DFT results

1. bare TiN(100) versus amorphous SiO2 with 4.1 OH per nm², initial uptake of tricarbonyl(cycloheptatriene)molybdenum after the inhibitor butylphosphonic acid (100 Pa; a layer with a one-molecule gap in each cell wherever it stays), precursor at 10 Pa: transition-state theory on rev-vdW-DF2//r²SCAN+rVV10 (no better than guessing on published processes) (remark: this method missed its lab check on sticking probabilities; first steps on ideal surfaces, not a film's selectivity; one patch of a glass that a learned potential made; the slab has a lower form; this approach missed its lab check on selectivity; uptake on SiO2 may be too high; uptake on TiN(100) is rough) log₁₀ of the uptake selectivity ratio, TiN(100) over SiO₂, at 150 °C -33.4, log₁₀ of the uptake selectivity ratio, TiN(100) over SiO₂, at 250 °C -27.5, log₁₀ of the uptake selectivity ratio, TiN(100) over SiO₂, at 350 °C -23.4